diamond cubic Si in Fd-3m, Al on Si's site next to interstitial Co, charge 0, spin 1, about C3v symmetry, nucleus: Co with 1 Al at 2.42 Å and 9 Si at 2.47 to 2.77 Å, part of the defect and with the most spin; DFT-HSE06 (remark: transition-metal guests' couplings missed their lab check; the orbital term is left out, and may be large); ⁵⁹Co Fermi contact coupling constant -128 MHz; axial part (A∥ − A_iso)/2 of the ⁵⁹Co hyperfine coupling 6.49 MHz